Computed values

* Ru (ruthenium) (Fm-3m, no. 225), under a constant hydrostatic pressure of 4 GPa, in shear on (111) along [11-2], other stresses relaxed, stress and strain counted from the hydrostatic state: DFT (r2SCAN) true shear stress at a shear strain of 1.4% 2.19 GPa, true shear stress at a shear strain of 3.5% 5.34 GPa, true shear stress at a shear strain of 7% 10.8 GPa